{"compound": "reactant complex of the gas-phase protolysis Mo((CH3)3CN)2Cl2 + HCOOH → Mo((CH3)3CN)2(HCOO)Cl + HCl", "system": "singlet spin state", "method": "ωB97X-D3(BJ)", "H-Cl distance (bond that the reaction forms) [Å]": 2.07, "H-Cl Mayer bond order (bond that the reaction forms)": 0.14}
{"compound": "TS of the protolysis ZrCl2F2(g) + HF(g) → ZrClF3(g) + HCl(g)", "system": "via the spin-singlet route", "method": "ωB97X-D3(BJ)", "H-Cl distance (forming bond) [Å]": 1.50, "H-Cl Mayer bond order (forming bond)": 0.55}
{"compound": "encounter complex in the gas-phase protolytic reaction of SnCl2 with PH3 yielding Sn(PH2)Cl and HCl", "system": "singlet spin state", "method": "ωB97X-D3(BJ)", "H-Cl distance (bond that the reaction forms) [Å]": 3.25, "H-Cl Mayer bond order (bond that the reaction forms)": 0.00}
{"compound": "TS of the protolysis GeClF3(g) + HF(g) → GeF4(g) + HCl(g)", "system": "via the spin-singlet route", "method": "ωB97X-D3(BJ)", "H-Cl distance (forming bond) [Å]": 1.56, "H-Cl Mayer bond order (forming bond)": 0.49}
{"compound": "the transition state of the gas-phase protolysis Ta(NH2)3Cl2 + NH3 → Ta(NH2)4Cl + HCl", "system": "singlet path", "method": "ωB97X-D3(BJ)", "H-Cl distance (forming bond) [Å]": 1.41, "H-Cl Mayer bond order (forming bond)": 0.71}
{"compound": "encounter complex in the gas-phase protolytic reaction of MoO2(NH2)Cl with NH3 yielding MoO2(NH2)2 and HCl", "system": "singlet spin state", "method": "ωB97X-D3(BJ)", "H-Cl distance (bond that the reaction forms) [Å]": 2.93, "H-Cl Mayer bond order (bond that the reaction forms)": 0.00}
{"compound": "transition state for the gas-phase silylation reaction VCl4 + SiH4 → V(SiH3)Cl3 + HCl", "system": "on the doublet potential energy surface", "method": "ωB97X-D3(BJ)", "H-Cl distance (forming bond) [Å]": 1.48, "H-Cl Mayer bond order (forming bond)": 0.49}
{"compound": "TS of the protolysis WOCl3F(g) + HF(g) → WOCl2F2(g) + HCl(g)", "system": "via the spin-singlet route", "method": "ωB97X-D3(BJ)", "H-Cl distance (forming bond) [Å]": 1.60, "H-Cl Mayer bond order (forming bond)": 0.45}
{"compound": "TS of the protolysis BCl3(g) + (CH3)3CNH2(g) → BCl2NHC(CH3)3(g) + HCl(g)", "system": "via the spin-singlet route", "method": "ωB97X-D3(BJ)", "H-Cl distance (forming bond) [Å]": 1.69, "H-Cl Mayer bond order (forming bond)": 0.47}
{"compound": "RC for the gas-phase protolysis CoCl2 + (CH3)2NNH2 → Co(CH3N(CH3)NH)Cl + HCl", "system": "S = 3/2", "method": "ωB97X-D3(BJ)", "H-Cl distance (bond that the reaction forms) [Å]": 2.56, "H-Cl Mayer bond order (bond that the reaction forms)": 0.06}
{"compound": "the transition state of the gas-phase protolysis IrCl3 + (CH3)3CNH2 → Ir((CH3)3CNH)Cl2 + HCl", "system": "triplet path", "method": "ωB97X-D3(BJ)", "H-Cl distance (forming bond) [Å]": 1.33, "H-Cl Mayer bond order (forming bond)": 0.84}
{"compound": "protolysis transition state (RuCl4 + (CH3)2NNH2 → Ru(CH3N(CH3)NH)Cl3 + HCl, gas phase)", "system": "via the spin-singlet route", "method": "ωB97X-D3(BJ)", "H-Cl distance (forming bond) [Å]": 1.45, "H-Cl Mayer bond order (forming bond)": 0.68}
{"compound": "TS of the protolysis Ta(CH3)3(NH2)Cl(g) + NH3(g) → Ta(CH3)3(NH2)2(g) + HCl(g)", "system": "via the spin-singlet route", "method": "ωB97X-D3(BJ)", "H-Cl distance (forming bond) [Å]": 1.49, "H-Cl Mayer bond order (forming bond)": 0.65}
{"compound": "TS of the protolysis SnH2Cl2(g) + H2(g) → SnH3Cl(g) + HCl(g)", "system": "via the spin-singlet route", "method": "ωB97X-D3(BJ)", "H-Cl distance (forming bond) [Å]": 1.67, "H-Cl Mayer bond order (forming bond)": 0.34}
{"compound": "TS of the protolysis GeCl(NH2)3(g) + NH3(g) → Ge(NH2)4(g) + HCl(g)", "system": "step 1 of 2 along the singlet reaction coordinate", "method": "ωB97X-D3(BJ)", "H-Cl distance (bond that the reaction forms) [Å]": 2.10, "H-Cl Mayer bond order (bond that the reaction forms)": 0.18}
{"compound": "TS of the protolysis BCl2I(g) + HI(g) → BClI2(g) + HCl(g)", "system": "via the spin-singlet route", "method": "ωB97X-D3(BJ)", "H-Cl distance (forming bond) [Å]": 1.58, "H-Cl Mayer bond order (forming bond)": 0.42}
{"compound": "encounter complex in the gas-phase protolytic reaction of Rh(OH)2Cl with H2O yielding Rh(OH)3 and HCl", "system": "singlet spin state", "method": "ωB97X-D3(BJ)", "H-Cl distance (bond that the reaction forms) [Å]": 2.66, "H-Cl Mayer bond order (bond that the reaction forms)": 0.03}